a Si dangling bond (backed by three O) with added S near the interface of SiO2 on Si(110), 4.3 Å into the amorphous SiO2 from interface 2
functional: DFT-HSE06
remark: one site in one model
net spin moment (charge state -1): 0.00 μB
length of the S atom's shortest bond, to Si (charge state -1): 1.973 Å
intrinsic atomic orbital (IAO) charge of the S atom (charge state -1): -0.76 e

a-GaZnO (Ga:Zn = 5:1), Ga atom (bonded to 4 O; 3.14 Å from the defect) at an O vacancy with one H 2.0 Å away (charge -1; as H on metal; the missing O was bonded to 3 Ga; the metals nearest to the vacant site are Ga at 1.2 Å, Ga at 1.5 Å, Ga at 2.9 Å, Ga at 3.3 Å and Ga at 3.5 Å)
functional: HSE06 on r²SCAN geometries
remark: such values missed their lab check; a learned potential made the glass; metals trap two of the electrons; includes a lasting rearrangement of the glass; the sign means little, as η is near 1
quadrupole coupling C_Q of ⁷¹Ga: 16.5 MHz

a-InGaO (In:Ga = 1:5), Ga atom (bonded to 4 O; 3.64 Å from the defect) at an O vacancy holding one H (charge +1; as H on metal; the missing O was bonded to 1 In and 2 Ga; nearest metals Ga at 1.9 Å, Ga at 2.1 Å, In at 2.2 Å, Ga at 3.6 Å and Ga at 3.6 Å)
functional: HSE06 on r²SCAN geometries
remark: such values missed their lab check; a learned potential made the glass
quadrupole coupling C_Q of ⁷¹Ga: 33.0 MHz

bare GaAs(110), reaction Sn (adatom) + Ga (top layer) → Sn (top layer) + Ga (adatom) (incorporation of an adatom), lateral cell area of 1.35 nm²
functional: RPBE//r²SCAN+rVV10
remark: not checked against measurements
incorporation energy (negative if favourable): -0.11 eV

wurtzite AlN with Sr on 8.33% of the cation sites and Ge on 8.33% of the cation sites, stress-free, one quasi-random Al40Sr4Ge4N48 cell, uniform polarization reversal through the layered hexagonal structure
functional: r²SCAN+rVV10
mean travel of the anions relative to the cations: 1.214 Å
effective charge of an anion over its travel: -2.98 e

wurtzite GaN [P63mc], Be on Ga's site next to a vacancy of N, net spin 0 μB at charge +2 and 1 μB at charge +1
functional: r²SCAN + one-dimensional multiphonon theory with HSE06 coupling
remark: one charge is never the lowest (negative U); from an extrapolated curve; other routes probably dominate; such values missed their lab check badly, and real capture can be far faster
direct multiphonon capture cross-section at 300 K (electron capture at charge +2): 6.3e-15 cm²

SiCl-elimination step cyclo[CH(SiCl)CHCHCHCH]* → (Cp)* + SiCl* on a Sc/Si-terminated ScSi(010) slab (cell axes ordered c < a < b)
functional: harmonic transition-state theory on optB88-vdW//rev-vdW-DF2
remark: the same calculation in rev-vdW-DF2 missed its lab check on barriers; a bond is so stretched that an adsorbate may be little more than its pieces; the path may rise further; only an estimate, as no saddle converged
log10 of the backward rate constant in s⁻¹ (300 °C, per site at unit coverages): -7.6

gaseous [AlMe2Cl]2, name: chlorodimethylaluminium dimer
functional: binary-encounter-Bethe (BEB) theory on G0W0 levels//ωB97X-D3(BJ)
remark: this method missed its lab check
peak total electron-impact ionization cross section: 25.6 Å²

cation–anion co-doped tetragonal Hf$_{0.5}$Zr$_{0.5}$O$_2$ (P42/nmc) with Sc on 3.12% of cation sites and H on 1.56% of anion sites, cell and ions relaxed to zero stress, single Zr$_{16}$Hf$_{15}$ScO$_{63}$H SQS cell
functional: DFT-r2SCAN
remark: not checked against measurements
shortest edge of the pseudocubic cell: 5.073 Å
middle edge of the pseudocubic cell: 5.074 Å
longest edge of the pseudocubic cell: 5.208 Å

Ti on Al's site with added H near the interface of amorphous Al2O3 on amorphous InGaZnO4, 1.3 Å into the amorphous Al2O3 from interface 1
functional: DFT-HSE06
remark: one site in one model; the passivant doesn't stay bonded at the defect; its depth differs with its charge; not checked against measurements
binding energy (positive if bound) relative to a free H atom (charge +1 before and after): 2.61 eV
binding energy (positive if bound) relative to a free H atom (Fermi level at the VBM of amorphous InGaZnO4): 5.29 eV
binding energy (positive if bound) relative to a free H atom (Fermi level at mid-gap of amorphous InGaZnO4): 3.97 eV
binding energy (positive if bound) relative to a free H atom (Fermi level at the CBM of amorphous InGaZnO4): 2.66 eV

gas-phase TaHI$_4$ + AlH$_3$ ligand-exchange product complex before dissociation into TaH$_2$I$_3$ and AlH$_2$I, singlet state
functional: ωB97X-D3(BJ)
I-Al Mayer bond order (additional bond between the two reactants): 0.69
total Hirshfeld charge on the first reactant's atoms: 0.04 e

β-Si$_3$N$_4$(0001) surface terminated with 6.0 NH$_2$ and 6.0 NH per nm², band of the twist of NH2 bonded to Hf and Si (one mode per cell) at the reacting site after the step N-H* + Hf(NMe2)4 → N-Hf(NMe2)3* + HNMe2, A$_{cell}$ = 1.5 nm²
functional: DFT-PBEsol
remark: not checked against measurements; the product may have lower forms; rough, from few k-points
infrared intensity (per cell, summed over both in-plane directions): 110 km/mol